First-principles data

formula	space group	case	functional	result
Ru$_2$NiSi$_6$ (ruthenium nickel silicide)	#139	-	PBEsol	frequency of the lowest Γ-point optical mode (negative values denote imaginary frequencies) 107.2 1/cm
Ca$_3$BiPO$_8$	#160	-	PBE	average electron effective mass 0.29 mₑ
TaPtSi (tantalum platinum silicide)	#216	pressure: 16 GPa	LDA	electronic DOS in a window of about ±0.2 eV centered on the Fermi energy 1.095 states/eV per atom; avg. Fermi velocity v$_F$ 2.815 10⁵ m/s
intermetallic Au$_4$In$_7$Bi	#38	-	RPBE	ΔH$_f$ -0.15 eV per atom